| Formula | Space group | Functional | Result |
|---|---|---|---|
| La$_3$Fe$_2$Cr$_2$CmO$_{12}$ | Pmm2, #25 | r2SCAN+U | effective mass of holes in the a direction 3.0 m₀; effective mass of holes in the b direction 3.5 m₀; m$_h$* along c 47 m₀ |
| LiNaPu$_2$S$_4$ | Cmcm, #63 | r²SCAN | effective mass of holes in the a direction 7.1 m₀ |
| MoO$_6$Sr$_2$U | P2$_1$/c, #14 | r2SCAN+U | m$_h$* (16° from c*) 1.9 m₀; effective mass of holes in the b direction 2.1 m₀; m$_h$* (16° from a) 2.3 m₀ |
| CaRb$_2$Se$_2$ | Ibam, #72 | r2SCAN+rVV10 | effective mass of holes in the b direction 1.1 m₀; m$_h$* along c 1.3 m₀; effective mass of holes in the a direction 8.2 m₀ |
| SrI2·6H2O | P321 | r2SCAN+rVV10 | m$_h$* along c 0.39 m₀ |
| C$_{20}$H$_{18}$N$_4$O$_{15}$P$_2$V$_4$ | P$\bar{1}$, #2 | r2SCAN+rVV10 | m$_h$* (2° from a) 16 m₀ |
| FeO$_6$PdPt$_2$ | Cmmm, #65 | r2SCAN+U | m$_h$* along c 0.51 m₀; effective mass of holes in the b direction 12 m₀; effective mass of holes in the a direction 19 m₀ |
| C$_{10}$H$_8$N$_{14}$Zn | P$\bar{1}$, #2 | r2SCAN+rVV10 | m$_h$* (2° from a) 9.0 m₀ |